1. intermetallic Ti3Mo (space group Imma, no. 74), (110) surface plane, film thickness 6.8 Å: optB88-vdW workfunction 4.1 eV